Task: estimate the r²SCAN+rVV10 result for C20H20AgF6N4Sb [I-4, no. 82].
Answer: ρ 1.96 g cm⁻³

Q: What does r2SCAN give for Ta2MnCo3 [R-3m]?
A: The ρ is 12.8 g cm⁻³.

Q: What does r²SCAN+rVV10 give for Yb2GeSe4 [P21/m, no. 11]?
A: The ρ is 7.03 g cm⁻³.

Task: estimate the r²SCAN+rVV10 result for La3FeBi [R3m, no. 160].
Answer: ρ 7.88 g cm⁻³

Task: estimate the r2SCAN result for MgIr2Al2 [P4/mbm, no. 127] (remark: elastically unstable).
Answer: ρ 10.3 g cm⁻³

Q: What does r2SCAN give for TiPd5Cu4 [P4/mmm] (remark: elastically unstable)?
A: The ρ is 10.1 g cm⁻³.

Q: What does r2SCAN give for Ag3SnF8 [C222, no. 21] (remark: elastically unstable)?
A: The ρ is 4.61 g cm⁻³.

Q: What does r²SCAN+rVV10 give for CaZrSe3 [P63/mmc, no. 194]?
A: The ρ is 4.60 g cm⁻³.